- hexagonal Hg₃Y in P6₃/mmc, (112̄0)-oriented surface: r2SCAN meta-GGA (remark: perhaps lowered by a distortion) surface energy 0.73 J m-2
- orthorhombic FePO₄ in Imma, (0 1 1)-oriented surface: r2SCAN+U surface energy 0.83 J m-2
- tetragonal CuHfGeAs in P4/nmm, (1 1 0)-oriented surface: r2SCAN meta-GGA surface energy 1.36 J m-2
- hexagonal NiMg₆Te₂ in P6̄2m, (213̄0)-oriented surface: r2SCAN+rVV10 surface energy 0.49 J m-2
- monoclinic In₃SbTe₃ in Cm, (2 0 1̄)-oriented surface: r2SCAN+rVV10 (remark: may be polar) surface energy 0.45 J m-2
- HoTiSi in P4/nmm, (001) surface: r2SCAN meta-GGA surface energy 0.87 J m-2
- hexagonal GaHfCu₂ in P6₃/mmc, (202̄1)-oriented surface: DFT (PBEsol) surface energy 2.18 J m-2
- La2In3Sn3 in P4mm, (111) surface: r2SCAN meta-GGA surface energy 0.72 J m-2
- tetragonal GaInCu₂S₄ in I4̄, (1 0 1)-oriented surface: r2SCAN meta-GGA surface energy 0.53 J m-2
- cubic ordered MgSe₀.₇₅S₀.₂₅ in P4̄3m, (3 3 1)-oriented surface: r2SCAN+rVV10 surface energy 0.82 J m-2
- orthorhombic CuPt₂ in Pnma, (1 0 2)-oriented surface: r2SCAN meta-GGA surface energy 1.59 J m-2
- La2MgMnO6 in R-3, (10-14) surface: r2SCAN meta-GGA surface energy 1.31 J m-2